Relaxed structures from a DFT study of the gas-phase oxidative addition IrH(PF3)3 + Si2H6 → IrH(SiH3)2(PF3)3

They can include metastable forms and fragments. Learned potentials proposed many of the starting structures.

A free molecule (9 F, 7 H, 1 Ir, 3 P and 2 Si atoms, singlet), relaxed in ωB97X-D3(BJ):
22
pbc="F F F"
Ir 0.114 -0.416 -0.062
F 3.371 -0.454 -0.062
P 2.125 0.272 0.507
F 2.532 1.733 0.181
F 2.505 0.246 2.014
F -2.521 0.635 -1.637
P -1.891 -0.605 -0.948
F -3.069 -0.982 -0.005
F -2.14 -1.65 -2.064
F -0.9 -1.078 3.012
P -0.262 -1.682 1.728
F -1.202 -2.91 1.561
F 0.955 -2.389 2.387
H 0.69 -1.751 -0.846
Si -0.706 1.658 0.951
H 0.056 2.026 2.18
H -2.129 1.55 1.382
H -0.622 2.821 0.03
Si 0.675 0.584 -2.209
H 0.382 2.04 -2.261
H -0.083 -0.06 -3.316
H 2.119 0.411 -2.522

A free molecule (9 F, 7 H, 1 Ir, 3 P and 2 Si atoms, singlet), relaxed in ωB97X-D3(BJ):
22
pbc="F F F"
Ir 0.289 -0.124 -0.077
F 2.665 -0.377 2.126
P 2.157 0.509 0.955
F 2.203 1.892 1.664
F 3.489 0.61 0.154
F 1.125 -1.778 -2.753
P 0.927 -0.342 -2.2
F 0.018 0.231 -3.325
F 2.282 0.271 -2.668
F -0.005 3.146 -0.057
P -0.794 1.812 -0.223
F -1.536 2.144 -1.549
F -1.947 2.106 0.773
H 0.785 -1.653 0.143
Si -0.65 -0.542 2.124
H -0.179 0.457 3.129
H -2.135 -0.456 2.122
H -0.275 -1.881 2.641
Si -1.752 -1.304 -0.642
H -2.011 -2.442 0.277
H -2.945 -0.415 -0.593
H -1.712 -1.865 -2.022

A free molecule (9 F, 7 H, 1 Ir, 3 P and 2 Si atoms, singlet), relaxed in ωB97X-D3(BJ):
22
pbc="F F F"
Ir -0.21 -0.096 -0.226
F -3.467 -0.342 -0.641
P -2.278 -0.74 0.284
F -2.891 -0.312 1.648
F -2.556 -2.267 0.363
F 0.268 2.404 -2.293
P -0.481 1.053 -2.115
F -1.906 1.526 -2.536
F -0.069 0.366 -3.444
F -1.187 2.234 1.871
P 0.062 1.596 1.19
F 0.927 1.386 2.461
F 0.729 2.898 0.664
H -0.104 -1.424 -1.152
Si 0.572 -1.693 1.429
H -0.369 -1.807 2.583
H 1.885 -1.298 2.005
H 0.72 -3.055 0.859
Si 2.176 -0.11 -0.66
H 2.503 0.402 -2.021
H 2.754 -1.475 -0.564
H 2.923 0.754 0.296
